ordered MoS₀.₅Se₁.₅, freestanding sheet, uniaxially strained by +3% along a shortest lattice vector, transverse dimensions unchanged / LAK (remark: doubtful) / electron affinity χ 3.89 eV